CsKBr2 [P-3m1, #164] / LDA (VWN) / theoretical minimum direct band gap: 3.988 eV
GeSnO4 [I4_1md, #109] / PBEsol+U / theoretical minimum direct band gap: 0.485 eV